DFT results

Compound; Space group; Case; experimental value; Theory; Remark; Result
monoclinic TaSbO5; #9; -; -; TASK; -; TASK-calculated energy separation between the lowest direct gap and the fundamental gap 0.00 eV
trigonal HgMn2S3; #156; -; -; r²SCAN; -; E_f -0.80 eV per atom
tetragonal ZnSi2As2Te2; #113; -; -; HSE06; -; atomic volume 25.6 Å³ per atom
triclinic Ca7Cr4O16(PO4)2; #1; -; -; r2SCAN+U; -; "crystal density 2.85 g/cm³; ΔE vs. competing phases 67 meV atom⁻¹"
tetragonal Ir2FeSn; #139; -; -; r²SCAN; -; E_f -0.14 eV per atom
orthorhombic CaPt3O6; #71; -; -; r²SCAN; -; calculated bandgap 0.00 eV
orthorhombic ZrTe3(010) surface; #63; -; -; r2SCAN+D4; -; surface energy γ 0.15 J/m^2
orthorhombic ordered Ta3Ga0.5Al1.5; #38; spin-orbit: if heavy; -; the Boltzmann equation for a metal (r2SCAN, scaled by Ziman's formula, with PBEsol's spin-orbit correction); -; Ziman resistivity ρe-ph at T = 77 K (r²SCAN plus SOC correction, if any) 3.01 micro-ohm cm
rhombohedral HgZnTi2O6; #146; -; -; r²SCAN; -; magnetic moment per atom 0.00 Bohr magnetons per atom
tetragonal BiAsO4; #141; -; BiAsO4 (phase not stated): density 7.14 g/cm³; r²SCAN; -; "crystal density 6.76 g/cm³; ΔE vs. competing phases 17 meV atom⁻¹; cohesive energy per atom 4.16 eV per atom"
trigonal Ga5N4; #156; -; -; r²SCAN; -; E_f -0.48 eV per atom
rhombohedral Li2CaGe2Te4; #166; -; -; r2SCAN+rVV10; -; static relative permittivity 113.8
monoclinic KGaTe2; #15; -; -; r2SCAN+rVV10; -; "crystal density 4.31 g/cm³; ΔE vs. competing phases 15 meV atom⁻¹; cohesive energy per atom 3.06 eV per atom"
MgZnNBr; Pna21; -; -; r²SCAN; -; static relative permittivity 8.4
orthorhombic MgAl2SiAs4; #26; -; -; r²SCAN; -; "lattice thermal conductivity along the a axis at 300 K from the Boltzmann transport equation with r2SCAN 24.57 W/m·K; phonon thermal conductivity along b at 300 K from r²SCAN Boltzmann transport calculations 24.15 W/m·K; c-axis lattice thermal conductivity at 300 K from the Boltzmann transport equation with r2SCAN 23.78 W/m·K; phonon mean free path at which the normalized cumulative κL reaches 0.5 (BTE with r2SCAN, T = 300 K) 383.0 nm; Tr(κL)/3 of the isotopically pure material at 300 K (BTE, r2SCAN functional) 24.39 W/m·K; four-phonon contribution to the total scattering rate of heat-carrying phonons at 300 K (BTE, r2SCAN) 9.7 %"
orthorhombic PdBi3; #62; -; -; GGA-PBEsol; -; "Allen–Dynes logarithmic average frequency 5.4 meV; clean-limit London penetration depth 68 nm; clean-limit coherence length 126 nm; Fermi-surface variation of the superconducting energy gap Δ 37 %; product λ⟨ω²⟩ of EPC constant and mean square phonon frequency 49 meV²"
LaOSe; Cmce; temperature: 900, bands: hse06, carriers: electrons, doping: 19; -; phonons at Γ and the response to a field (r2SCAN); -; "static dielectric constant used in AMSET 17.3; effective polar phonon energy 38 meV"
orthorhombic MgAlSiAs3(011) surface; #20; -; -; r²SCAN; -; surface energy γ 0.77 J/m^2
hexagonal ScTi2B2N2; #194; -; -; r²SCAN; -; bulk elastic modulus 255 GPa
hexagonal NbC8; #191; -; -; GGA-PBEsol; -; "elastic shear modulus 131 GPa; E 332 GPa"
orthorhombic Y3BiSb2; #71; -; -; r²SCAN; -; "elastic shear modulus 39 GPa; E 96 GPa"
Ba4Al6O13; I-43m; -; -; r²SCAN; -; magnetic moment per atom 0.00 Bohr magnetons per atom
hexagonal Zr3NbBe2B6; #191; -; -; r²SCAN; -; atomic volume 10.6 Å³ per atom
cubic Li3MgPd4Be16; #215; spin-orbit: if heavy; -; phonons alone in r2SCAN, at 300 K; -; "intrinsic (phonon-limited) resistivity ρ at 300 K 11.81 micro-ohm cm; r2SCAN electron mean free path at 300 K, including any spin-orbit correction 11.9 nm"
rhombohedral Sn2Te3; #166; spin-orbit: if heavy; -; Eliashberg theory (on r2SCAN's linear response, with PBEsol's spin-orbit correction); -; "logarithmic average phonon frequency ω_log in r2SCAN, including any spin-orbit correction 6.3 meV; r2SCAN London penetration depth λL in the clean limit, including any SOC correction 80 nm; ξ0 (clean limit, r2SCAN + any SOC correction) 130 nm; r2SCAN Fermi-surface spread of the superconducting gap Δk, including any spin-orbit correction 36 %; λ⟨ω²⟩ (r2SCAN, with any SOC correction) 59 meV²"
Ag2Bi4O7; Cc; -; -; optB86b-vdW; -; crystal density 8.89 g/cm³
tetragonal Sm8Bi; #139; -; -; r2SCAN+rVV10; "4f moments left out; the magnetic order is undecided"; "maximum magnetic moment on an individual atom 0.26 Bohr magnetons; volume magnetization μ0M 0.02 T; Fermi-level spin polarization magnitude 4 %"
tetragonal Nd3Ni2B2N3; #139; -; -; r²SCAN; -; "crystal density 7.64 g/cm³; ΔE vs. competing phases -4 meV atom⁻¹; total density of states (TDOS) at EF 0.36 per eV per atom"
rhombohedral AlSi2C2N; #160; -; -; r²SCAN; -; magnetic moment per atom 0.00 Bohr magnetons per atom
tetragonal V5WSi2; #115; -; -; r²SCAN; -; "logarithmic moment ω_log of the Eliashberg spectral function at the r2SCAN level 25.5 meV; λL (clean limit, r2SCAN) 95 nm; intrinsic coherence length ξ0 from r²SCAN 7 nm; r2SCAN superconducting gap anisotropy on the Fermi surface 39 %; λ⟨ω²⟩ (r2SCAN) 748 meV²"
tetragonal NaInTe2; #122; -; -; r2SCAN+rVV10; -; magnetic moment per atom 0.00 Bohr magnetons per atom
hexagonal CsMo3S3; #176; -; -; r2SCAN, from the optical spectrum; -; plasma frequency of the Drude term 1.74 eV